Computed values

a free-standing (110) film of 6 cation layers cut from tetragonal (P42/nmc) HfO2, indexed on a 3.6 × 3.6 × 5.2 Å cell, bare, held to its symmetry; r²SCAN+rVV10 (remark: not checked against measurements; keeps its phase only while its symmetry is held); effective coordination number in cation layer 1 (counted from the surface, mean of both faces) 4.9; effective coordination number in cation layer 2 (counted from the surface, mean of both faces) 6.3; effective coordination number in cation layer 3 (counted from the surface, mean of both faces) 6.6
free-standing (011) slab of polar orthorhombic (Pca21) ZrO2 with 12 cation layers, polar axis: c, cell area: 38 Å², adsorbed H2O: 3 per face, H⁺ moved from positive to negative face: 1; r²SCAN+rVV10 (remark: not checked against measurements); effective coordination number in cation layer 1 (counted from the polarization's positive face) 6.3; effective coordination number in cation layer 2 (counted from the polarization's positive face) 6.9; effective coordination number in cation layer 3 (counted from the polarization's positive face) 6.8; effective coordination number in cation layer 4 (counted from the polarization's positive face) 6.7; effective coordination number in cation layer 5 (counted from the polarization's positive face) 6.8; effective coordination number in cation layer 6 (counted from the polarization's positive face) 6.8